With r2SCAN+rVV10, we obtain for C16H19ClO2S [P-1] a volume of 9.3 Å3/atom.